Calculated properties

Crystal & Symmetry & System & Functional & Remark & Result \\
\hline
In$_{2}$AlAsBi$_{2}$ & P3m1 & pressurized to 2 GPa & PBE+D3(BJ) & - & DOS within ~0.2 eV of E$_{F}$ 0.068 states/eV per atom \\
AgCuSnBi & P3m1 & - & r²SCAN+rVV10 & - & DOS within ~0.2 eV of E$_{F}$ 0.373 states/eV per atom; average electron speed at the Fermi level 8.721 10⁵ m/s \\
BaWSb$_{2}$ & I4/mmm & - & DFT (PBEsol) & doubtful & DOS within ~0.2 eV of E$_{F}$ 0.434 states/eV per atom \\
V$_{6}$CoCu & P$\bar{6}$m2 & - & DFT (PBE) & - & DOS within ~0.2 eV of E$_{F}$ 1.521 states/eV per atom; spin polarization near the Fermi level 3.25 %; largest on-site spin moment 0.586 μ_B \\
LaInSb & I4$_{1}$md & pressurized to 0.5 GPa & DFT (r2SCAN) & - & DOS within ~0.2 eV of E$_{F}$ 0.372 states/eV per atom \\
Hg$_{2}$TeS & R$\bar{3}$m & - & DFT-LDA & - & DOS within ~0.2 eV of E$_{F}$ 0.434 states/eV per atom; average electron speed at the Fermi level 6.416 10⁵ m/s; VRH shear modulus G 24.94 GPa; Young's modulus (Voigt–Reuss–Hill average) 68.17 GPa; elastic stiffness constant C$_{12}$ 64.84 GPa; elastic stiffness constant C$_{33}$ 111.5 GPa \\
KLiAu$_{2}$ & P4/mmm & pressurized to 2 GPa & PW91 & - & DOS within ~0.2 eV of E$_{F}$ 0.233 states/eV per atom \\
beta-Ti & - & - & DFT (PBE) & - & DOS within ~0.2 eV of E$_{F}$ 2.010 states/eV per atom; average electron speed at the Fermi level 3.234 10⁵ m/s \\